Computed values

SiO2(101) (α-cristobalite, 4.9 single silanols/nm²), band of the O-H stretch of hydrogen-bonded OH bonded to Si (the lower in wavenumber of 2 such; one mode per cell) at the reacting site after the step O-H* + Hf(OiPr)4 → O-Hf(OiPr)3* + iPrOH, in-plane cell area of 1.6 nm²; r²SCAN+rVV10 (remark: not checked against measurements; the product may have lower forms); infrared band strength per cell for out-of-plane polarisation: 200 km/mol